Simulation summary

Compound & Symmetry & Method & Result & measured \\
\hline
tetragonal K$_{2}$RuO$_{2}$ & No. 111 & r2SCAN & largest atomic moment 0.56 μB; magnetisation 0.00 T; lead of parallel spins over the best other order -66 meV per magnetic atom & - \\
rhombohedral NaLi$_{2}$MnAl$_{3}$O$_{7}$ & No. 160 & r²SCAN+U & largest atomic moment 3.71 μB; magnetisation 0.00 T; lead of parallel spins over the best other order -411 meV per magnetic atom & - \\
tetragonal Cm$_{4}$CN & No. 91 & r²SCAN+rVV10 & largest atomic moment 6.67 μB; magnetisation 2.68 T; size of the spin polarisation at Fermi level 32 %; lead of parallel spins over the best other order 85 meV per magnetic atom & - \\
monoclinic Mn$_{5}$AgAs$_{2}$ & No. 13 & r²SCAN+rVV10 & largest atomic moment 4.08 μB; magnetisation 0.00 T; size of the spin polarisation at Fermi level 0.00 %; lead of parallel spins over the best other order -135 meV per magnetic atom & - \\
tetragonal Na$_{2}$CoSn$_{5}$ & No. 122 & r2SCAN & largest atomic moment 1.42 μB; magnetisation 0.00 T; lead of parallel spins over the best other order -12 meV per magnetic atom & - \\
orthorhombic CaRuO$_{4}$ & No. 60 & r2SCAN & largest atomic moment 0.84 μB; magnetisation 0.00 T; lead of parallel spins over the best other order -17.8 meV per magnetic atom & - \\
NiFe2O4 & C2/m & HSE06 & largest atomic moment 3.99 μB; magnetisation 0.00 T; lead of parallel spins over the best other order -180 meV per magnetic atom & NiFe2O4 (Fd-3m): ordered moment = 4.73 μB (for Fe, octahedral site, neutron diffraction); NiFe2O4 (spinel, Fd-3m): saturation magnetisation = 0.34 T (298 K) \\
rhombohedral TiTa$_{7}$Fe$_{4}$Ir$_{6}$Sn$_{8}$ & No. 160 & r2SCAN & largest atomic moment 2.22 μB; magnetisation 0.00 T; size of the spin polarisation at Fermi level 0.00 %; lead of parallel spins over the best other order -87 meV per magnetic atom & - \\